Computed values

[HSE06] zinc-blende Si0.5Ge0.5 (F-43m), Co substituting for Si, an ordered alloy, charge 0, spin 1/2, about C3v symmetry, nucleus: Si with 4 Ge at 2.39 to 2.40 Å, 7.84 Å from the atom with the most spin, mean of 3 alike (remark: may be spin-contaminated; the isotropic part lacks core polarization): isotropic ²⁹Si hyperfine coupling a = -3.80 MHz, axial ²⁹Si hyperfine coupling b (A∥ = a + 2b) = -0.28 MHz
[DD-PBE0 on HSE06 geometries] 4H-SiC (P63mc), interstitial Ru, 4H polytype, charge +1, spin 1/2, about Cs symmetry, nucleus: Si with 4 C at 1.78 to 2.01 Å and 1 Ru at 2.17 Å, 2.17 Å from the atom with the most spin, mean of 2 alike (remark: the isotropic part lacks core polarization): isotropic ²⁹Si hyperfine coupling a = -1.69 MHz, axial ²⁹Si hyperfine coupling b (A∥ = a + 2b) = -6.81 MHz
[DD-PBE0 on HSE06 geometries] c-Si, substitutional Pt impurity paired with a substitutional S impurity, charge +1, spin 1/2, about C1 symmetry, nucleus: Si with 4 Si at 2.35 to 2.36 Å, 5.94 Å from the atom with the most spin (remark: the isotropic part lacks core polarization): isotropic ²⁹Si hyperfine coupling a = -26.3 MHz, axial ²⁹Si hyperfine coupling b (A∥ = a + 2b) = -4.37 MHz
[PBEsol on HSE06 geometries] β-Si3N4 (P63/m), Ag substituting for Si, charge +1, spin 2, about Cs symmetry, nucleus: Si with 4 N at 1.71 to 1.74 Å, 4.14 Å from the atom with the most spin, mean of 2 alike (remark: the ground state is unsure; the isotropic part lacks core polarization): isotropic ²⁹Si hyperfine coupling a = 3.05 MHz, axial ²⁹Si hyperfine coupling b (A∥ = a + 2b) = -0.27 MHz